Simulation summary

With r²SCAN+D3(BJ), we obtain for a neutral zinc interstitial in ordered ZnS<sub>0.5</sub>Se<sub>0.5</sub> (P3m1) (36-atom cell, from the pure elements) a defect formation energy of 3.1 eV. With PBE+D3(BJ), we obtain for ordered Sb<sub>2</sub>S<sub>1.5</sub>Se<sub>1.5</sub> (P2<sub>1</sub>/m) a m<sub>h</sub>* (harmonic average over directions) of 0.501 m_e.